AlNb0.5Ta0.5O4 (C2/m), random solid solution by HSE => theoretical electronic band gap Eg with SOC included 5.27 eV, theoretical min. direct gap 5.58 eV, theoretical bowing parameter b of the energy gap 0.76 eV
SrMgSbF (P4/nmm), O substituting for Sb (O_Sb) by r²SCAN with HSE06 band edges => (0/1+) defect level above the top of the valence band 1.67 eV, (0/1+) defect level below the bottom of the conduction band 0.02 eV
HgGa4As4Se (R3m), Mg on Ga's site, site 3a at 0 0 0.19, in the growth that favours it most by r²SCAN+rVV10 with HSE06 band edges => E_form (EF at midgap) 1.45 eV
Mn5Si3-type Ti5Si3, single aluminum impurity atom by r²SCAN (remark: it replaces Si) => dissolution energy at saturation 0.21 eV, change in volume on solute incorporation 3.9 Å³ per solute atom
Sm2SCl4 (C2/c), Cl_S–S_Cl double antisite, charge: 0 by r²SCAN => formation energy of a pair of neighbouring anti-site defects 0.78 eV
(11-1)-oriented monoclinic AgSCN surface, S termination above AgC by r²SCAN => surface energy 0.10 J m-2
chalcopyrite ZnSnN2, interstitial H (H_i) by r²SCAN with HSE06 band edges => (0/1+) defect level below the bottom of the conduction band 0.01 eV
LaAg3P2S8 (C2/c), Cl substituting for S (Cl_S), 8f site at (0.14, 0.25, 0.31) by r²SCAN with HSE06 band edges (remark: further charges may be stable) => (1-/1+) defect level above the top of the valence band 1.49 eV, (1-/1+) defect level below the bottom of the conduction band 1.55 eV
β-AlF3, S substituting for F (S_F), lattice site 16h, frac. coords 0.18 0.11 0.53, in the growth limit where the defect forms most readily by r²SCAN with HSE06 band edges (remark: further charges may be stable) => formation energy at the VBM for charge state +3 -4.62 eV, formation energy at the VBM for charge state +2 -3.52 eV, formation energy at the VBM for charge state +1 -0.85 eV, formation energy at the VBM for charge state 0 2.43 eV, formation energy at the VBM for charge state -1 8.90 eV
ordered Ga0.75Al0.25N (Pm), N-on-Al antisite (N_Al) by r²SCAN with HSE06 band edges => number of unpaired spins in charge state +2 0.00, number of unpaired spins in charge state +1 1, number of unpaired spins in charge state 0 0.00, number of unpaired spins in charge state -1 1, number of unpaired spins in charge state -2 0.00
Sm2Ti2O5S2 (I4/mmm) by r²SCAN with HSE06 band edges => n-type pinning energy below the conduction band minimum -0.89 eV
VTiO3 (C2/c), random solid solution by r²SCAN+U => mean nearest-neighbour V–O distance 2.08 Å, mean nearest-neighbour Ti–O distance 2.01 Å
Ti2FePtSb2 (I-42d), Sn on Sb's site by r²SCAN with HSE06 band edges => (1-/0) defect level above the top of the valence band 0.18 eV, (1-/0) defect level below the bottom of the conduction band 1.41 eV
(100)-oriented FeSi-type OsSi surface (P213), Os termination above Si, from the bulk band edges by r²SCAN => CBM depth below vacuum 4.28 eV
Na(H3PO4)(H2PO4) (P21/c), (001) face, H (out of HO2) termination above O (out of PO), H, O, P (out of PO), 2 O (out of HO2) and HO2 by r²SCAN => displacement of surface hydrogen atoms away from the middle of the slab 0.06 Å
(H3O)CdCl3 (Pnma), (001) surface, ending in Cl over Cl and Cd, from the bulk band edges by r²SCAN+rVV10 => VBM depth below vacuum 7.89 eV